Calculated properties

LAK predicts that InGa4P2Bi3 in #160 (remark: doubtful: it includes the strain energy of another functional's geometry) has an enthalpy of formation of -0.13 eV per atom.